{"compound": "Ba₂Sn", "space_group": "Fm-3m", "method": "DFT-r2SCAN", "ΔHf [eV/atom]": -0.72}
{"compound": "Tl₂HgSiSe₄", "space_group": "I-42m", "method": "r2SCAN+rVV10", "average volume per atom [A^3/atom]": 26.8}
{"compound": "Zr₃GeO₈", "space_group": "I-42m", "method": "G₀W₀@r2SCAN, with spin-orbit coupling where it matters, at 300 K", "hole DOS effective mass (G0W0) [m₀]": 3.64}
{"compound": "RhIrS₃", "space_group": "Pca2₁", "system": "temperature: 600, bands: hse06, carriers: electrons, doping: 19", "method": "perturbation theory (r2SCAN)", "optical dielectric constant (AMSET input)": 18.6}